Simulation summary

Task: estimate the DFT (PBEsol) result for In₃Au₂Ag in P3m1.
Answer: density of states within about 0.2 eV of the Fermi energy 0.428 states/eV per atom

Task: estimate the GFN1-xTB (tight binding) result for AlB₅P₆ in Amm2 (at p = 1 GPa).
Answer: cell volume per atom 16.8 Å3/atom

Task: estimate the PET-OMat-S (machine-learned potential) result for CrWO₄ in P4̄2₁m (+3% (110) biaxial strain) (remark: doubtful: it relaxed to a cell whose proportions differ from the given one's by over 8%).
Answer: strain-induced change in total energy 29.97 meV atom⁻¹ and mean in-plane normal stress in the tension-positive convention 13.31 GPa

Task: estimate the DFT (r2SCAN) result for galena (PbS) in Fm-3m (at 6 GPa).
Answer: cell length a 5.805 angstrom, mass density 8.124 g/cm^3, average nearest-neighbor distance ⟨dNN⟩ 2.903 angstrom, minimum first-shell distance around Pb 2.903 angstrom, longest Pb bond length in the first coordination shell 2.903 angstrom and change in cell volume -8.280 %
Experimentally, PbS (cubic, Fm-3m) at ambient pressure has a = 5.936 Å (299 K) and a density of 7.6 g/cm³ (298 K).